{"formula": "monoclinic hafnia", "sg": "P21/c", "case": "vacancy–vacancy defect pair (VO–VO), on O bonded to 4 Hf at 2.20 Å on average and O bonded to 4 Hf at 2.20 Å on average, magnetization 0 μB per cell at charge -2 and 1 μB per cell at charge -3", "xc": "r²SCAN + one-dimensional multiphonon theory with HSE06 coupling", "remark": "the spin is unsure; one charge would lose its carrier to a band; such values missed their lab check badly, and real capture can be far faster", "direct multiphonon capture cross-section at 300 K (electron capture at charge -2) [cm²]": 3.9e-22}
{"formula": "3C-SiC", "sg": "F-43m", "case": "interstitial Si, net spin 1 μB at charge +1 and 0 μB at charge 0", "xc": "HSE06 + one-dimensional multiphonon theory", "remark": "one charge is never the lowest (negative U); from an extrapolated curve; other routes probably dominate; such values missed their lab check badly, and real capture can be far faster", "direct multiphonon capture cross-section at 300 K (hole capture at charge 0) [cm²]": 7.2e-23, "direct multiphonon capture cross-section at 150 K (hole capture at charge 0) [cm²]": 5.9e-23, "direct multiphonon capture cross-section at 450 K (hole capture at charge 0) [cm²]": 1.5e-22, "direct multiphonon capture coefficient at 300 K (hole capture at charge 0) [cm³/s]": 6.4e-16, "activation energy of the capture cross-section near 300 K (hole capture at charge 0) [eV]": 0.03}
{"formula": "zinc blende Si0.5Ge0.5", "case": "phosphorus–vacancy defect pair (PGe–VSi), alloy with ordered site occupancy, spin-only moment 2 μ_B at charge state -1, 1 μ_B at charge state -2", "xc": "DD-r²SCAN + one-dimensional multiphonon theory with HSE06 coupling", "remark": "the spin is unsure; from an extrapolated curve; such values missed their lab check badly, and real capture can be far faster", "direct multiphonon capture cross-section at 300 K (electron capture at charge -1) [cm²]": 1.3e-16}
{"formula": "copper(I) oxide (Cu2O)", "sg": "Pn-3m", "case": "chlorine substituting for oxygen (ClO), overall spin moment 0 μB when the defect charge is +1, 1 μB when it is 0", "xc": "HSE06 + one-dimensional multiphonon theory", "remark": "it has rearranged away from the named sites; one charge is never the lowest (negative U); one vibration describes it poorly; such values missed their lab check badly, and real capture can be far faster", "direct multiphonon capture cross-section at 300 K (hole capture at charge 0) [cm²]": 5.8e-20, "direct multiphonon capture cross-section at 150 K (hole capture at charge 0) [cm²]": 1.5e-20, "direct multiphonon capture cross-section at 450 K (hole capture at charge 0) [cm²]": 1.9e-19, "direct multiphonon capture coefficient at 300 K (hole capture at charge 0) [cm³/s]": 5e-13, "activation energy of the capture cross-section near 300 K (hole capture at charge 0) [eV]": 0.07}
{"formula": "hexagonal gallium nitride", "case": "scandium–nitrogen defect pair (Sc_Ga–N_i), overall spin moment 1 μB when the defect charge is +2, 2 μB when it is +1", "xc": "r²SCAN + one-dimensional multiphonon theory with HSE06 coupling", "remark": "the carrier changes its orbital on the way; one charge would lose its carrier to a band; such values missed their lab check badly, and real capture can be far faster", "direct multiphonon capture cross-section at 300 K (hole capture at charge +1) [cm²]": 8.4e-21}
{"formula": "IGZO (InGaZnO4)", "sg": "P2/m", "case": "tin–vacancy defect pair (SnGa–VZn), ordered-cation model, N↑ − N↓ equivalent to 1 μB at q = +2 and 0 μB at q = +1", "xc": "r²SCAN + one-dimensional multiphonon theory with HSE06 coupling", "remark": "one charge is never the lowest (negative U); from an extrapolated curve; such values missed their lab check badly, and real capture can be far faster", "direct multiphonon capture cross-section at 300 K (hole capture at charge +1) [cm²]": 2.4e-22}
{"formula": "HfZrO4", "sg": "Pc", "case": "Rh on Hf's site, net spin 1 μB at charge -2 and 0 μB at charge -3, in a metastable form at charge -3", "xc": "HISS + one-dimensional multiphonon theory with HSE06 coupling", "remark": "a lower electronic state was found; one vibration describes it poorly; such values missed their lab check badly, and real capture can be far faster", "direct multiphonon capture cross-section at 300 K (electron capture at charge -2) [cm²]": 2.7e-18}
{"formula": "alpha-quartz silica", "case": "fluorine–vacancy defect pair (FO–VO), total spin moment of 0 μB in the +3 charge state and 1 μB in the +2 charge state, with a metastable structure in the +2 charge state", "xc": "HISS + one-dimensional multiphonon theory with HSE06 coupling", "remark": "one charge is never the lowest (negative U); the pair isn't bound at some charges; an unsure charge correction; one vibration describes it poorly; from an extrapolated curve; other routes probably dominate; near or past the s-wave limit, so it only shows fast capture; such values missed their lab check badly, and real capture can be far faster", "direct multiphonon capture cross-section at 300 K (electron capture at charge +3) [cm²]": 4e-13}